Calculated properties

crystal	symmetry	case	method	remark	IP [eV]
trigonal SnGeSi4	#156	(11-20) surface, H-capped slab of thickness 8.1 Å	HSE06@PBE	-	5.0
monoclinic ordered In0.75Ga0.25Te	#6	nanosheet, 1-layer	r²SCAN+rVV10	doubtful	5.7
rhombohedral ordered Mg0.75Zn0.25O	#166	(11-20) surface, film 6.0 angstroms in thickness	PBEsol	-	4.8
trigonal ordered CuIn0.5Al0.5O2	#164	(10-10) surface, film 8.0 angstroms in thickness	r²SCAN+rVV10	-	4.9
orthorhombic ordered W0.5Mo0.5O3	#31	nanosheet, 2L	PBE	-	8.1
tetragonal lithium gallium oxide (LiGaO2)	#92	(001) surface, film 9.6 angstroms in thickness	PBEsol	-	6.4
α-cristobalite germania	-	(100) surface, film 5.0 angstroms in thickness	PBE	-	8.4
lead(II) selenide (PbSe)	-	nanosheet	PBEsol	-	4.4